Simulation summary

GGA-PBEsol run on Co4Ga3Hf (P4/mmm), substitutional Sc on the Hf site (ScHf), 1 out of 4 finished: ΔE_sub = 0.0 eV
GGA-PBEsol run on Ca2RuRh3Si4 (P-4m2), Co substituting for Rh (site 2 of 3), 1 in 12 finished: ΔE_sub = 1.0 eV
GGA-PBEsol run on AgInZr6 (Pm-3), substitutional Ga on the In site (GaIn), 1 out of 4 finished: ΔE_sub = -0.3 eV
HSE run on Co2Ge2Lu (I4/mmm), substitutional In on the Ge site (InGe), 1 out of 10 finished: ΔE_sub = 1.9 eV